{"compound": "Ge1 Ti1 Y1", "space_group": "I4/mmm, no. 139", "method": "r²SCAN", "magnetic moment [μB per atom]": 0.61}
{"compound": "Ba3 O6 Ta1", "space_group": "C2/m, no. 12", "method": "r²SCAN", "magnetic moment [μB per atom]": 0.10}
{"compound": "FeNi3", "space_group": "P-6m2", "method": "r²SCAN", "magnetic moment [μB per atom]": 1.24, "measured": "FeNi3 (Cu3Au type, Pm-3m): saturation moment per atom = 1.2 μB (0 K, ordered state)"}
{"compound": "Li5 O5 W1", "space_group": "C2/m, no. 12", "method": "r2SCAN+U", "magnetic moment [μB per atom]": 0.00}
{"compound": "K3Sr2MoO6", "space_group": "C2/m", "method": "r2SCAN+U", "magnetic moment [μB per atom]": 0.00}
{"compound": "Al2 Ge1 La5", "space_group": "I4/mcm, no. 140", "method": "r²SCAN", "magnetic moment [μB per atom]": 0.03}
{"compound": "C11H10ClCuN3O2", "space_group": "P-1", "method": "r2SCAN+rVV10", "magnetic moment [μB per atom]": 0.04}
{"compound": "Co1 Ni2 Rh9", "space_group": "P4/mmm, no. 123", "method": "r²SCAN", "magnetic moment [μB per atom]": 0.75}
{"compound": "RbAgFeBr5", "space_group": "C2/c", "method": "r2SCAN+U+rVV10", "magnetic moment [μB per atom]": 0.00}
{"compound": "Ba2 S4 V1", "space_group": "I4/mmm, no. 139", "method": "r²SCAN", "magnetic moment [μB per atom]": 0.14}
{"compound": "KBeCrTe3", "space_group": "Cmcm", "method": "r2SCAN+rVV10", "magnetic moment [μB per atom]": 0.50}
{"compound": "Eu3Pd2P4", "space_group": "C2/m", "method": "r²SCAN", "magnetic moment [μB per atom]": 2.24}
{"compound": "C4H6Mn2O6", "space_group": "P21/c, no. 14", "method": "r2SCAN+U+rVV10", "magnetic moment [μB per atom]": 0.00}
{"compound": "O3 Pu1 Rb1", "space_group": "Pm-3m, no. 221", "method": "r²SCAN", "magnetic moment [μB per atom]": 0.00}
{"compound": "Cl2 Cs2 I4 Mo1", "space_group": "P-1, no. 2", "method": "r2SCAN+U+rVV10", "magnetic moment [μB per atom]": 0.22}
{"compound": "Cl5 Li1 Np1 Rb1", "space_group": "C2/c, no. 15", "method": "r2SCAN+rVV10", "magnetic moment [μB per atom]": 0.00}
{"compound": "Mg11Mn2O13", "space_group": "Immm", "method": "r2SCAN+U", "magnetic moment [μB per atom]": 0.00}
{"compound": "YFeSi", "space_group": "P-62m", "method": "r²SCAN", "magnetic moment [μB per atom]": 0.00}
{"compound": "CoRh2Pt3", "space_group": "P21/m", "method": "r²SCAN", "magnetic moment [μB per atom]": 0.81}
{"compound": "Ge1 Nb1 Pt1", "space_group": "P-62m, no. 189", "method": "r²SCAN", "magnetic moment [μB per atom]": 0.00}
{"compound": "Co3Ni2Pt2", "space_group": "C2/m", "method": "r²SCAN", "magnetic moment [μB per atom]": 1.15}
{"compound": "Mn2Co5Ga3", "space_group": "R-3m", "method": "r²SCAN", "magnetic moment [μB per atom]": 0.00}
{"compound": "Ir1 O6 Rh1 Ta1", "space_group": "P42nm, no. 102", "method": "r²SCAN", "magnetic moment [μB per atom]": 0.11}
{"compound": "VMnAs2", "space_group": "Pmc21", "method": "r²SCAN", "magnetic moment [μB per atom]": 0.00}